Calculated properties

Task: estimate the DFT-r2SCAN result for an unsupported 0.72-nm-thick nanosheet with (100) faces, made of AlNi [Pm$\bar{3}$m, no. 221] (5 atomic layers, both faces Al-terminated, with 6.1 O atoms/nm² adsorbed in an ordered layer on the top face) (remark: this method missed its lab check on elements' work functions).
Answer: (Φ$_{top}$ + Φ$_{bottom}$)/2 4.70 eV

Task: estimate the rev-vdW-DF2//r²SCAN+rVV10 result for initially bare Ag(100), after adsorbing 18.1 Cl per nm² (1.33 nm² cell) (remark: a rebuilt layer, which a real surface needn't reach; r2SCAN+rVV10 missed its lab check on level shifts).
Answer: work function 6.43 eV and work function shift with respect to the unmodified surface 1.90 eV

Task: estimate the r²SCAN+rVV10 result for Al(111) slab, initially bare, with I surface coverage of 1.2 atoms per square nanometre (0.83 nm² cell) (remark: this method missed its lab check on level shifts).
Answer: work function 4.42 eV and work function shift with respect to the unmodified surface 0.23 eV

Task: estimate the rev-vdW-DF2 result for NO/HfN(100), Hf/N-terminated surface (1.03 nm² cell) (remark: the surface itself rearranges; the program warned about an electronic state; may be far too high, as forms that rebuild the surface were set aside).
Answer: φ (coverage 8.8 nm⁻²) 6.49 eV and adsorbate Bader charge, averaged over the adlayer, at 8.8 adsorbates/nm² -0.90 e

Task: estimate the RPBE on rescaled r²SCAN geometries result for an unsupported 1.47-nm-thick nanosheet with (110) faces, made of AlRh [Pm$\bar{3}$m, no. 221] (7 atomic layers) (remark: this method missed its lab check on elements' work functions).
Answer: work function 4.74 eV

Q: What does RPBE//r²SCAN+rVV10 give for the initially bare NiSi(010) surface (Pnma, shortest axis b) at an adsorbed H coverage of 14.2 nm⁻² (1.13 nm² cell) (remark: a rebuilt layer, which a real surface needn't reach; the starting surface has a lower form)?
A: The work function is 4.67 eV and the work function shift with respect to the unmodified surface is 0.12 eV.

Task: estimate the rev-vdW-DF2 result for C$_2$H$_5$-covered Al-terminated γ-TiAl(110) (1.37 nm² cell) (remark: the surface itself rearranges).
Answer: φ (coverage 6.6 nm⁻²) 4.17 eV and adsorbate Bader charge, averaged over the adlayer, at 6.6 adsorbates/nm² -0.75 e

Task: estimate the rev-vdW-DF2 result for an adlayer of atomic H on Ru(10-15) (1.35 nm² cell).
Answer: φ (coverage 17.7 nm⁻²) 5.49 eV, adsorbate Bader charge, averaged over the adlayer, at 17.7 adsorbates/nm² -0.21 e, φ (coverage 20.7 nm⁻²) 5.38 eV, adsorbate Bader charge, averaged over the adlayer, at 20.7 adsorbates/nm² -0.18 e, φ (coverage 23.6 nm⁻²) 5.14 eV and adsorbate Bader charge, averaged over the adlayer, at 23.6 adsorbates/nm² -0.15 e

Task: estimate the r²SCAN+rVV10 result for one In atom on free-standing graphene with a four-atom hole (one C and its three neighbours) (where it lands, in a periodic sheet of 68 atoms).
Answer: Φ (atom side) 4.44 eV

Task: estimate the rev-vdW-DF2 result for adsorbed layer of Cl atoms on Al/Ru-terminated RuAl(110) (1.01 nm² cell).
Answer: φ (coverage 5.9 nm⁻²) 5.07 eV, adsorbate Bader charge, averaged over the adlayer, at 5.9 adsorbates/nm² -0.61 e, φ (coverage 7.9 nm⁻²) 5.02 eV, adsorbate Bader charge, averaged over the adlayer, at 7.9 adsorbates/nm² -0.61 e, φ (coverage 9.9 nm⁻²) 5.41 eV and adsorbate Bader charge, averaged over the adlayer, at 9.9 adsorbates/nm² -0.59 e

Q: What does RPBE on rescaled r²SCAN geometries give for an unsupported 1.77-nm-thick nanosheet with (110) faces, made of Cu [Fm$\bar{3}$m, no. 225] (14 atomic layers) (remark: this method missed its lab check on elements' work functions)?
A: The work function is 4.23 eV.

Task: estimate the r²SCAN+rVV10 result for an inhibitor layer of benzoic acid (bound by PhCOOH → C7H5O2* + ½ H2) on bare Mo(110) (1.54 nm² cell, 0.7 molecules per nm²).
Answer: work function 4.44 eV